First-principles data

Q: What does HSE give for ZnAlAsSe [Pmn21]?
A: The calculated bandgap is 2.54 eV.

Task: estimate the G0W0 with spin-orbit coupling result for Y2Ti2O5S2 [I4/mmm].
Answer: calculated bandgap 2.56 eV
Experiment gives it a band gap of 1.9 eV.

Task: estimate the HSE result for Tl2Si2O5 [R32].
Answer: calculated bandgap 4.11 eV

Task: estimate the HSE result for SrPbDyTaO6 [P21/c] (remark: 4f levels left out).
Answer: calculated bandgap 4.82 eV

Q: What does HSE give for Ac2Ge2O7 [P21/c]?
A: The calculated bandgap is 5.46 eV.

Q: What does HSE give for GeClF [Pnma]?
A: The calculated bandgap is 4.34 eV.

Task: estimate the GGA-PBEsol result for KNb3O6F3 [C2].
Answer: calculated bandgap 0.00 eV

Task: estimate the HSE result for ZnGa4ON4 [R3m].
Answer: calculated bandgap 2.58 eV

Task: estimate the HSE result for Sr4Ag2HgCd3V6O24 [C2/c].
Answer: calculated bandgap 3.68 eV

Task: estimate the HSE result for ScSiSe3 [R-3].
Answer: calculated bandgap 2.03 eV

Task: estimate the r²SCAN+U result for K4Cu2O3 [C2/c].
Answer: calculated bandgap 1.62 eV

Q: What does DD-r²SCANH with spin-orbit coupling give for In3AlGeSiAs4 [Cm]?
A: The calculated bandgap is 1.08 eV.

Q: What does r²SCAN give for antiperovskite Co3SnC [Pm-3m]?
A: The calculated bandgap is 0.00 eV.

Q: What does DD-RSH-CAM with spin-orbit coupling give for Sr3ScRhO6 [R-3c]?
A: The calculated bandgap is 5.83 eV.

Q: What does r²SCAN+rVV10 give for MgAl2SiN4 [P21]?
A: The calculated bandgap is 4.67 eV.

Task: estimate the HSE result for pyrite-type CuS2.
Answer: calculated bandgap 0.00 eV
In the lab, it shows a band gap of 0 eV (pyrite, a metal, no gap).